DFT results

[DFT-PBEsol] Cu3AsO2Se2 (C2): V/N = 15.4 A^3/atom
[HSE06+BSE] Sr₃Sc₄O₉ (No. 166): binding energy of the lowest zero-momentum exciton = 0.479 eV, BSE refractive index at 589 nm = 2.120
[DFT-PBEsol] orthorhombic InVO₄, +1.5% shear strain between [010] and [001]: ΔE vs. the undeformed cell = 0.423 meV atom⁻¹, τ = 0.667 GPa
[DFT-r2SCAN] CaMgZnAl (No. 216), at 1.5 GPa: V/N = 20.4 A^3/atom
[PET-OMAD-S (machine-learned potential)] SrNbNO₂ (No. 108): V/N = 13.1 A^3/atom
[DFT (LDA)] Na₂H₄O₂BrI (No. 25) (remark: doubtful: it includes the strain energy of another functional's geometry): formation energy from the elements = -1.41 eV per atom
[DFT-PBEsol] WMoRu₄Rh₂ (No. 38), on the lattice of WMoRu4Ag2: electron-phonon resistivity at 300 K = 17.2 μΩ-cm
[HSE12s] Mo₂O₃ (No. 167), +1% uniaxial strain along [11-20]: calculated bandgap = 0.00 eV
[rVV10] Ti₂TaGe (No. 225): near-Fermi-level density of states (DOS, window half-width ≈ 0.2 eV) = 0.750 states/eV per atom, mean Fermi speed = 3.349 10⁵ m/s
[DFT-PBEsol] PtS (P42/mmc), -3% biaxial strain in the (100) plane (remark: without LO-TO splitting): maximum zone-center phonon frequency (no LO-TO splitting) = 515 1/cm
[M05-2X] Ga₄NAs₂Sb (No. 82) (remark: doubtful): calculated minimum direct band gap = 2.706 eV
[DFT-PBEsol] Ba₃SrMg₄ (No. 229): formation energy from the elements = -0.06 eV per atom
[DFT-PBEsol] Cu₂SnTe₃ (No. 44), at 3 GPa (remark: without LO-TO splitting): maximum zone-center phonon frequency (no LO-TO splitting) = 207 1/cm
[DFT-PBEsol] Ga₂Al₄N₃As₃ (No. 8), +0.8% uniaxial strain along [100] (remark: without LO-TO splitting): maximum zone-center phonon frequency (no LO-TO splitting) = 677 1/cm
[TPSSh] YIn2GaN4 (P3m1): calculated bandgap = 1.19 eV
[DFT-r2SCAN] Ti2NbSn (Cmcm): formation energy from the elements = -0.37 eV per atom
[DFT-r2SCAN] Ru2Pt3 (R-3m), +2.4% biaxial strain in the (0001) plane: length of lattice vector a = 2.790 Å, unit-cell parameter c = 33.46 Å, crystal density = 17.39 g cm⁻³, average nearest-neighbour interatomic distance = 2.698 Å, shortest Pt–neighbor distance in the first coordination shell = 2.755 Å, longest Pt bond length in the first coordination shell = 2.827 Å
[DFT-r2SCAN] Ga₂Se₂Te (No. 109), +3% biaxial strain in the (100) plane: ΔE vs. the undeformed cell = 9.297 meV atom⁻¹, average in-plane stress (tensile positive) = 1.635 GPa
[TASK] MgAg₂Al₂ (No. 12), +3.6% biaxial strain in the (001) plane: calculated bandgap = 0.00 eV
[PET-OMAD-S (machine-learned potential)] MoTi₄C₅ (No. 87): V/N = 9.9 A^3/atom
[DFT (LDA)] Mg₄Cl₃FAt₄ (No. 121): formation energy from the elements = -1.45 eV per atom
[DFT-HSE06] V₆Zn₂C (No. 139): V/N = 12.5 A^3/atom
[DFT-HSE06] Zr₈CuRuRh₂ (No. 139): calculated bandgap = 0.00 eV
[DD-PBE0] Na₂CdSSe (No. 8): calculated bandgap = 2.20 eV